First-principles data

With RPBE ΔSCF on r²SCAN+rVV10 geometries, we obtain for a surface Ti atom (bonded to 5 N, and to F of the adsorbate; 0.1 Å above the adsorbate-free surface's top heavy atom) beside reacted hexafluorobutadiene (split into C4F5 (on Ti) and F (on Ti)) on bare TiN(100) surface (coverage 0.86 per nm²) (remark: its lab check passed, but had no case like this; other products may be lower) a ΔBE(Ti 2p3/2) vs. the substrate peak of 0.82 eV.

With RPBE ΔSCF on r²SCAN+rVV10 geometries, we obtain for a surface Ti atom (bonded to 7 Si, and to C and Co of the adsorbate; 0.1 Å below the adsorbate-free surface's top heavy atom) beside intact adsorbed CoCp(CO)2 on pristine C54 TiSi₂(001) (coverage 0.64 per nm²) (remark: its lab check passed, but had no case like this; the thin slab distorts; the surface is metastable, as it has a lower form; at best metastable, as a reacted form is lower; a bond of the surface opens) a ΔBE(Ti 2p3/2) vs. the substrate peak of 0.49 eV.